Simulation summary

OH- and H-passivated Si(100)-2×1 (one of each per dimer, OH lining one side of the row and H the other), Hf atom (bonded to 4 I, and to O of the surface) of intact adsorbed HfI4, coverage 0.85 × 10¹⁴ cm⁻² by r²SCAN ΔSCF on r²SCAN+rVV10 geometries (remark: not checked against measurements; less sure for a transition metal in a compound) => ΔBE_initial(Hf 4f7/2) vs. Hf bonded to 4 I in HfI$_4$(g) -0.55 eV
HfO$_2$($\bar{1}$11) (monoclinic, fluorinated, F coverage 18.3 nm⁻²), surface Hf atom (bonded to 4 F and 4 O; 2.2 Å below the adsorbate-free surface's top heavy atom; one of 2 alike) beside reacted HfI4 (split into HfI3 (on F) and I (on Hf)), coverage 0.76 × 10¹⁴ cm⁻² by r²SCAN ΔSCF on r²SCAN+rVV10 geometries (remark: its lab check passed, but had no case like this; the surface is metastable, as it has a lower form; other products may be lower; less sure for a transition metal in a compound) => Hf 4f7/2 core-level shift excluding final-state screening, relative to the same line of the substrate 0.65 eV